Computed values

Calculations on Cr substituting for In in zincblende InP [F4̄3m, No. 216] (neutral, 3 unpaired electrons, 1e20 defects/cm³) with r2SCAN + T-matrix and Boltzmann transport (remark: this method missed its lab check; leaves out scattering by the defect's spin or reorientation; rough, as its electronic state depends on the k-points) yield a lattice thermal conductivity at 200 K of 14.5 W/(m K), a lattice thermal conductivity at 400 K of 10.4 W/(m K) and a lattice thermal conductivity at 600 K of 8.11 W/(m K).